First-principles data

The etch step *TiF + *O + HF(g) + HF(g) → *TiF-F + *O-H + HF(g) (HF splitting its H-F bond over TiF and O, with a second HF as the proton's relay) on rutile-type TiO2(110) fluorinated to 5.2 terminal F and 5.2 bridging F per square nanometer (1.15 nm² surface cell) was studied in HSE06-D3(BJ)//r²SCAN+rVV10 (remark: not checked against measurements; a better way to the gas may need less; sensitive to the slab's thickness; the surface is metastable, as it has a lower form), where its overall activation barrier including product desorption (maximum energy increase from any state to a subsequent one) equals 1.54 eV. Within r²SCAN, cobalt disilicide (space group Fm-3m) (cubic fluorite, constant equitriaxial tension of 2 GPa plus stretching along [100], other σ components relaxed, Δσ and Δε taken from the equitriaxial state) (remark: run without spin, though a magnetic state lies lower at the highest stress; past the first instability in r2SCAN) is found to have a σ_true at 60% tensile strain of 40.3 GPa, a σ_true at 62.5% tensile strain of 39.9 GPa and a σ_true at 65% tensile strain of 39.4 GPa. interstitial hydrogen in amorphous gallium zinc oxide (Ga:Zn = 1:1) (mean over samples) was studied in HISS (remark: a learned potential made the glass; not checked against measurements), where its energy below the CB edge at which the formation energies of the most stable +1 site and the most stable -1 site cross (hydride only for charge -1) equals 0.13 eV and its defect level +1/-1 below EC (positive = below the CBM), with each charge state at its minimum-energy site equals 0.14 eV. gaseous MoFCl5 (name: pentachlorofluoromolybdenum) was studied in B2GP-PLYP-D3(BJ)//ωB97X-D3(BJ) (remark: not checked against measurements), where its IE_ad equals 10.12 eV, its E(neutral) − E(anion) with both at the neutral equilibrium geometry equals 4.21 eV, its AEA equals 4.49 eV and its vertical detachment energy (VDE) of the anion equals 4.50 eV. Within rev-vdW-DF2, Ru(CH3)F4* → RuF4* + CH3* on Al-terminated RuAl(100) (remark: this method missed its lab check; further bonds break past the saddle) is found to have an activation energy (Ea) relative to the adsorbed reactant state of 2.38 eV. Interstitial Zn in diamond-cubic Ge (space group Fd-3m) was studied in HSE (remark: an unsure finite-size correction; a charge may not be stable; a lower state may be missing; spin-orbit coupling matters here, and is left out; this method missed its lab check), where its (+1/+2) level relative to the valence band maximum equals 0.11 eV and its (+1/+2) level's depth below the conduction band minimum equals 0.65 eV. The reaction N-H* + Si3H8 → N-SiH(SiH3)2* + H2 on NH2/NH-terminated amorphous Si3N4 (4.3 NH2/nm², 4.3 NH/nm²) (1.16 nm² supercell) was studied in ωB97M-V//r²SCAN+rVV10 (remark: r2SCAN+rVV10 missed its lab check on barriers; a higher saddle may lie on the way; a lower path may exist; its edge-sharing tetrahedra may be unusually reactive; one patch of a glass that a learned potential made; the slab has a lower form), where its surface reaction barrier starting from the adsorbed state equals 1.68 eV and its TS energy relative to separated reactants equals 0.97 eV. Si substituting for Al in sapphire (aluminium oxide) (q = -1, without phonon-carrier scattering, orientational average) was studied in r²SCAN + T-matrix and Boltzmann transport (remark: this method missed its lab check on dopants that give free carriers; the defect's scattering is probably a little low), where its critical defect density nc for a 10% loss of lattice thermal conductivity (LTC) at 300 K equals 2.3e+19 cm^-3 and its critical defect density nc for a 50% loss of lattice thermal conductivity (LTC) at 300 K equals 3.7e+20 cm^-3. Within r²SCAN with semicore states, an In atom (bonded to 7 O at 2.15 to 2.40 Å) in a-In–Ga–Zn–O with cation ratio In:Ga:Zn = 4:2:3 (pristine, quenched model 3) (remark: such values missed their lab check, which had only other elements; a learned potential made the glass) is found to have a ¹¹⁵In NMR quadrupolar coupling parameter C_Q of -130 MHz. Hf3Te2 (space group I4/mmm) (r2SCAN-relaxed structure) was studied in HSE06 + Boltzmann transport with a constant mean free path (remark: the same calculation in r2SCAN missed its lab check; without dispersion, so weakly bound layers or chains may lie too far apart; so anisotropic that a polycrystal's value can lie far from the mean), where its normal Hall coefficient at 295 K (low field along a, negative for n-type conduction) equals 8.20 ×10⁻¹⁰ m³/C, its 295 K low-field ordinary Hall coefficient (B along c, electrons negative, holes positive) equals -2.98 ×10⁻¹⁰ m³/C and its low-field ordinary Hall constant at 295 K, averaged over field directions (positive if hole-like) equals 4.47 ×10⁻¹⁰ m³/C. cyclo[CH(SiCl2)CHCHCHCH] adsorbed on Ni/Si-terminated NiSi(010) (axes b < a < c) was studied in rev-vdW-DF2 (remark: this method missed its lab check), where its reaction energy of formation from gaseous HCl, SiH4, CH4 and H2 equals 1.49 eV. The reaction SiH2Cl* + H* → SiH2* + HCl(g) (elimination from an adsorbed fragment; the group's Cl leaves with the other site's H) at an atom of a step's edge and the lower terrace's nearest (C-SiH2Cl and Si-H) on otherwise H-terminated 4H-SiC(0001) with bilayer steps (2.62 nm² surface cell) was studied in ωB97M-V//r²SCAN+rVV10 with a CCSD(T) cluster correction (remark: not checked against measurements; the reference surface relaxed to a lower form), where its Ea equals 2.80 eV and its Ea,rev (from adsorbed products) equals 1.34 eV. an R-type MoSe2 homobilayer with AbA BcB stacking (+2% in-plane biaxial strain, sites labeled bottom to top, uppercase for anions and lowercase for cations) was studied in optB86b-vdW (remark: not checked against measurements), where its valence band maximum with respect to the top-surface vacuum level equals -5.223 eV and its conduction-band minimum (CBM) measured from the upper-surface vacuum level equals -4.298 eV. Within DFT-LDA, Hf-doped wurtzite Al0.67Sc0.33N with Hf on 6.25% of cation sites and charge-compensating vacancies on 2.08% of cation sites (zero external stress, random alloy modelled by one Al28Sc16Hf3N48 SQS) (remark: not checked against measurements) is found to have a cell length a of 3.297 Å and a lattice constant c of 4.850 Å. An O atom (in C7H12HfNO; bonded to H and Hf, and to Zr of the surface; accepting an H bond from O) of the adsorbed product of the step O-Hf(C5H5)(NMe2)2* + H2O → O-Hf(C5H5)(NMe2)(OH)* + HNMe2 (earlier: HfCp(NMe2)3 binds at O-H and loses NMe2 as HNMe2) on (-111)-oriented monoclinic ZrO2 after surface hydroxylation (4.5 × 10¹⁴ OH/cm² in bridging sites) (adsorbate coverage of 0.75 per nm²) was studied in r²SCAN ΔSCF on r²SCAN+rVV10 geometries (remark: not checked against measurements; the product may have lower forms), where its O 1s BE shift from O with 2 bonded H neighbors in H2O vapor equals -3.17 eV, its O 1s binding-energy shift excluding final-state relaxation, relative to O coordinated to 2 H in gaseous H2O equals 0.26 eV and its final-state relaxation contribution to the O 1s chemical shift from oxygen bonded to 2 hydrogen atoms in the free H2O molecule equals -3.43 eV. Within ωB97M-V/SMD//B3LYP-D4 with no outer waters, the aqueous conversion of [MnF(OH)(H2O)4] (octahedral, sextet) to [MnF(OH)(H2O)3] (trigonal bipyramidal, sextet) (balancing H2O in the liquid state) (remark: not checked against measurements) is found to have a standard free energy change ΔG° at 25 °C of -5.9 kJ mol⁻¹.